We ran r2SCAN on the (001) surface of Li2Ti3Ag4Cd in P4/mmm (another cut) and found that its workfunction is 4.0 eV.
We ran r2SCAN on NaSbO2 in C2/c and found that its ε_s is 18.
When KNa2Ag3Sb2 in R-3m is calculated with r2SCAN, the net magnetization is 0.0 Bohr magnetons per atom.
When ThTc3C in Pm-3m is calculated with r2SCAN, the mean atomic volume is 15 A^3/atom.